Computed values

ordered Cd₀.₈Zn₀.₂S₀.₂Se₀.₈ (space group R3m, rhombohedral), (112̄0) surface plane, thickness t = 4.2 Å / HSE06 / E_vac − E_CBM: 3.48 eV
YScCu₂O₄ (space group P3̄m1, trigonal), (112̄0) surface plane, thickness t = 5.0 Å / r2SCAN / E_vac − E_CBM: 1.77 eV
ZrTiSnS₆, neutral zirconium-on-tin antisite (ZrSn) in a sheet, 36 atoms per supercell / PBEsol / E_vac − E_CBM: 5.83 eV
NiSe (space group P6₃/m, hexagonal), (0001) surface plane, thickness t = 3.7 Å / r2SCAN / E_vac − E_CBM: 5.03 eV
ordered Cd₀.₂₅Zn₀.₇₅S (space group Cm, monoclinic), (010) surface plane, thickness t = 9.6 Å / HSE06 / E_vac − E_CBM: 3.39 eV
LaHCl2 (space group R3m), sheet, 2 layers / rev-vdW-DF2 / E_vac − E_CBM: 3.66 eV
CdHg₂S₃ (space group Cc, monoclinic), (010) surface plane, thickness t = 12.4 Å / r2SCAN / E_vac − E_CBM: 4.86 eV
Sr₃In₂As₄ (space group C2/m, monoclinic), (110) surface plane, thickness t = 12.1 Å / PBEsol / E_vac − E_CBM: 2.91 eV
2H-MoSSe (space group P63mc), sheet, 2 layers / SCAN (remark: doubtful) / E_vac − E_CBM: 5.26 eV
LiBaBi (space group P4/nmm), (100) surface, 10.0 Å film / PBEsol / E_vac − E_CBM: 2.56 eV
AgZnAsO₄ (space group I4̄, tetragonal), (100) surface plane, thickness t = 12.4 Å / PBEsol / E_vac − E_CBM: 5.55 eV
Bi₂Se₂Te (space group R3m, rhombohedral), 2D sheet, number of layers: 1 / rVV10 (remark: doubtful) / E_vac − E_CBM: 4.73 eV